Computed values

Q: What does PBE+D3(BJ) give for monoclinic Hf1 S1 Se1 (space group P2_1/m, monoclinic) (uniaxial [001] strain of -0.8%)?
A: The largest Hf–ligand distance in the first coordination shell is 2.674 angstrom and the mean transverse strain ε_trans is 0.146 %.

Task: estimate the r2SCAN result for Hf2TiGeO8 (space group P2) (+1.5% uniaxial strain along [001]).
Answer: largest Hf–ligand distance in the first coordination shell 2.115 angstrom and mean transverse strain ε_trans -0.513 %

Q: What does PBE give for monoclinic ordered Hf0.5Zr0.5O2 (space group Pc, monoclinic) (uniaxial [001] strain of +0.5%)?
A: The largest Hf–ligand distance in the first coordination shell is 2.285 angstrom and the mean transverse strain ε_trans is -0.105 %.

Q: What does r2SCAN give for monoclinic Hf3 N4 O6 Ti3 (space group Cm, monoclinic) ((001)-plane biaxial strain: +1.2%)?
A: The largest Hf–ligand distance in the first coordination shell is 2.205 angstrom and the strain component in the direction normal to (001) is -0.781 %.

Q: What does LDA give for orthorhombic Hf2 Nb1 O8 Zr1 (space group Pmm2, orthorhombic) ((010)-plane biaxial strain: -1.2%)?
A: The largest Hf–ligand distance in the first coordination shell is 2.301 angstrom and the strain component in the direction normal to (010) is 0.942 %.

Task: estimate the PBEsol result for orthorhombic Hf1 N3 Nb1 Zr1 (space group Imm2, orthorhombic) (uniaxial [100] strain of -2%).
Answer: largest Hf–ligand distance in the first coordination shell 2.231 angstrom and mean transverse strain ε_trans 0.595 %

Task: estimate the PBE+D3(BJ) result for monoclinic ordered Hf0.5Ti0.5Se2 (space group C2/m, monoclinic) ((001)-plane biaxial strain: -1.5%).
Answer: largest Hf–ligand distance in the first coordination shell 2.641 angstrom and strain component in the direction normal to (001) 1.042 %

Task: estimate the r2SCAN result for triclinic ordered Hf0.75Zr0.25O2 (space group P1, triclinic) ((001)-plane biaxial strain: +1.5%).
Answer: largest Hf–ligand distance in the first coordination shell 2.260 angstrom and strain component in the direction normal to (001) -0.973 %

Q: What does r2SCAN give for orthorhombic Hf1 O4 Si1 (space group Fmmm, orthorhombic) (uniaxial [010] strain of -2.4%)?
A: The largest Hf–ligand distance in the first coordination shell is 1.933 angstrom and the mean transverse strain ε_trans is 0.957 %.

Q: What does PBE+D3(BJ) give for HfZrS4 (space group C2/m) (-0.5% biaxial strain in the (100) plane)?
A: The largest Hf–ligand distance in the first coordination shell is 2.534 angstrom and the strain component in the direction normal to (100) is 0.193 %.

Q: What does PBE give for monoclinic Hf2 Mo1 N6 Zr3 (space group Cm, monoclinic) ((100)-plane biaxial strain: -0.75%)?
A: The largest Hf–ligand distance in the first coordination shell is 2.312 angstrom and the strain component in the direction normal to (100) is 0.614 %.

Q: What does r2SCAN give for HfNb3O8 (space group Pmmm) (+1.6% biaxial strain in the (001) plane)?
A: The largest Hf–ligand distance in the first coordination shell is 2.078 angstrom and the strain component in the direction normal to (001) is -0.812 %.

Q: What does PBEsol give for Hf3Nb2Mo3N8 (space group Pm) (-1.5% uniaxial strain along [100])?
A: The largest Hf–ligand distance in the first coordination shell is 2.278 angstrom and the mean transverse strain ε_trans is 0.391 %.

Q: What does PBEsol give for monoclinic Hf2 O8 Ti1 Zr1 (space group P2/m, monoclinic) (uniaxial [001] strain of +0.5%)?
A: The largest Hf–ligand distance in the first coordination shell is 2.083 angstrom and the mean transverse strain ε_trans is -0.191 %.

Task: estimate the LDA result for monoclinic Hf1 N4 Nb2 V1 (space group P2/m, monoclinic) ((100)-plane biaxial strain: +1.6%).
Answer: largest Hf–ligand distance in the first coordination shell 2.170 angstrom and strain component in the direction normal to (100) -1.645 %

Task: estimate the PBEsol result for monoclinic Hf1 N4 Nb2 Ti1 (space group P2/m, monoclinic) ((001)-plane biaxial strain: +0.75%).
Answer: largest Hf–ligand distance in the first coordination shell 2.188 angstrom and strain component in the direction normal to (001) -0.714 %